Simulation summary

Task: estimate the revPBE+D3(BJ) result for SiSn (space group R3m) (-2.25% uniaxial strain along [11-20]).
Answer: DOS near E_F (about ±0.2 eV) 0.109 states/eV per atom